Computed values

* Si2GeO6 (C222): GGA-PBE (remark: doubtful) directionally averaged hole effective mass (harmonic mean) 3.178 m0
* KNaNb2O6 (R3, no. 146): GGA-PBE (remark: doubtful) directionally averaged hole effective mass (harmonic mean) 1.698 m0
* Mg2Cd2CaZnO6 (Cm, no. 8): GGA-PBEsol (remark: doubtful) directionally averaged hole effective mass (harmonic mean) 2.457 m0
* Y4Hf2TiSnO14 (C2/m, no. 12): TPSS directionally averaged hole effective mass (harmonic mean) 1.093 m0, E_mix (ref. Y4Ti3SnO14 and Y4Hf3SnO14, both R-3m) 1.419 meV atom⁻¹
* Y2SSe2 (P-6m2, no. 187): GGA-PBE directionally averaged hole effective mass (harmonic mean) 0.298 m0, isotropic shear modulus μ (Hill approximation) 15.36 GPa, Young's modulus (Voigt–Reuss–Hill average) 42.24 GPa, elastic constant C11 88.52 GPa, elastic constant C12 71.77 GPa
* Ca4I5Br3 (Cm): GGA-PBEsol (remark: doubtful) directionally averaged hole effective mass (harmonic mean) 1.124 m0
* Ga2AlBN2P2 (Pm): r2SCAN meta-GGA directionally averaged hole effective mass (harmonic mean) 0.334 m0, isotropic shear modulus μ (Hill approximation) 90.06 GPa, Young's modulus (Voigt–Reuss–Hill average) 222.8 GPa, E_mix (ref. GaAlNP and GaBNP, both Pmn21) 67.34 meV atom⁻¹, VRH Poisson's ratio 0.237, hardness (Vickers, empirical estimate) 13.60 GPa
* HfZrGe2O8 (I-4m2, no. 119): GGA-PBE directionally averaged hole effective mass (harmonic mean) 2.333 m0